Simulation summary

| Crystal | Symmetry | Method | Highest magnetic moment on any atom [μB] | Saturation magnetisation μ_0M_s [T] | Magnetic energy difference ΔE = E_other − EFM (lowest-energy other order) [meV per magnetic atom] |
|---|---|---|---|---|---|
| Rb7Fe2F11 | I4/mmm | r2SCAN+U | 3.45 | 0.00 | -28 |
| FeZrF6 | P-1 | r2SCAN+U | 3.48 | 0.00 | -1 |